DFT results

Within r2SCAN, In2Au5AgPd10Ti2 (C2/m) is found to have a modulus of rigidity (G) of 48 GPa and a modulus of elasticity in tension of 132 GPa.